First-principles data

Compound, Case, Method, Remark, Areal density of Al(film)–Ni(electrode) contacts [per nm²], d_min(Al_film–Ni_electrode) [Å], "avg. contact length, film Al to electrode Ni [Å]"
hexagonal wurtzite AlN(0001) slab between the Ni-terminated (001) surfaces of two NiSi₂ electrodes shorted together, "8 cation planes thick, fluorite-type NiSi2 strained to fit the film, abrupt single-domain model, at the interface that the polarization points away from", r2SCAN+rVV10, not checked against measurements; an electrode reconstructed, 5.3, 2.77, 2.81